First-principles data

RuGe2 [Fm-3m], on the lattice of RuCu2 / GGA-PBE (remark: doubtful) / average v_F: 5.023 10⁵ m/s